Simulation summary

Calculations on YIn3O6 (Pm) with DFT-LDA (remark: doubtful: it includes the strain energy of another functional's geometry) yield a ΔH_mix relative to Y₂O₃ (P21/m) and In₂O₃ (P21/m) of 4.078 meV atom⁻¹.
With DFT (PBEsol), we obtain for In1 O3 Y1 (Pm) (remark: doubtful: the cell and its end members may not have kept one structure) a ΔH_mix relative to Y₂O₃ (P21/m) and In₂O₃ (P21/m) of 21.35 meV atom⁻¹.